Calculated properties

Within AM05, Rh2CuAl8 (C2/m) is found to have a mean density of states in a window of roughly ±0.4 eV centred on E<sub>F</sub> of 0.297 states/eV per atom.
Within DFT (r2SCAN), I substituting for S (next to 1 Mn and 2 Ti) in TiMnS4 (P2/m) (1 in 24) is found to have a mean density of states in a window of roughly ±0.4 eV centred on E<sub>F</sub> of 0.250 states/eV per atom, a spin polarisation near the Fermi level of 52.56 %, a total spin magnetic moment of the cell of 19 μ_B and a largest single-site spin moment (m<sub>max</sub>) of 3.310 μ_B.
Within optPBE-vdW, a neutral C-on-S antisite in Hf4C3S (R-3m) (32-atom cell) is found to have a mean density of states in a window of roughly ±0.4 eV centred on E<sub>F</sub> of 0.222 states/eV per atom.
A neutral Ge vacancy defect in Ca<sub>2</sub>Ir<sub>2</sub>GeSi (P4mm, no. 99) (24-site supercell) was studied in hybrid DFT (HSE06), where its mean density of states in a window of roughly ±0.4 eV centred on E<sub>F</sub> equals 0.388 states/eV per atom.